Q: What does r2SCAN with HSE06 band edges give for a Si-on-Sb substitution in double perovskite YBa2SbO6 (remark: further charges may be stable)?
A: The (0/1−) thermodynamic transition level above the valence band edge is 1.42 eV and the (0/1−) thermodynamic transition level below the conduction band edge is 4.31 eV.

Q: What does DFT-HSE06 give for an As-on-N substitution in wurtzite aluminum nitride (space group P6_3mc)?
A: The (3+/2+) thermodynamic transition level above the valence band edge is 0.47 eV, the (3+/2+) thermodynamic transition level below the conduction band edge is 5.13 eV, the (2+/1+) thermodynamic transition level above the valence band edge is 0.55 eV, the (2+/1+) thermodynamic transition level below the conduction band edge is 5.05 eV, the (1+/0) thermodynamic transition level above the valence band edge is 1.26 eV and the (1+/0) thermodynamic transition level below the conduction band edge is 4.34 eV.

Q: What does DFT-HSE06 give for an Al-on-Mg substitution in Cd3MgO4 (space group P-43m)?
A: The (1+/0) thermodynamic transition level above the valence band edge is 1.80 eV and the (1+/0) thermodynamic transition level below the conduction band edge is 0.03 eV.

Q: What does DFT-HSE06 give for a (10-14) slab of manganese carbodiimide (space group R-3m) (N-terminated, with MnC beneath, from the bulk band edges)?
A: The ionisation energy is 5.77 eV.